Calculations on ZnAlBTe4 (space group I-4) with DFT (LDA) yield an average electron effective mass of 0.25 m₀.
With DFT-r2SCAN, we obtain for KInS (space group P21/m) an average electron effective mass of 0.42 m₀.
With r2SCAN+D3(BJ), we obtain for ordered SiSe0.5S1.5 (space group P-3m1) an average electron effective mass of 0.39 m₀.
Calculations on SnInPSe (space group P3m1) with r2SCAN+rVV10 yield an average electron effective mass of 0.08 m₀.
With DFT-r2SCAN, we obtain for Li2SiSSe2 (space group Imm2) an average electron effective mass of 0.44 m₀.
With DFT-PBEsol, we obtain for RbLiTeO4 (space group I-4) an average electron effective mass of 0.69 m₀.
With DFT-PBEsol, we obtain for Fr2KAsH2F4 (space group I4/mmm) an average electron effective mass of 0.74 m₀.
Calculations on ordered In0.2Al0.8N (space group I-4) with DFT-r2SCAN yield an average electron effective mass of 0.29 m₀.